Formula, System, Theory, Occupied surface-state level above the bulk VBM [eV], Offset of the empty surface band minimum below the bulk CBM [eV], Mean in-plane tensile surface stress [N/m]
diopside-type CaMgGe2O6(001) slab, "outermost layer 2 O, subsurface O", DFT (r2SCAN), 0.38, 0.31, 1.2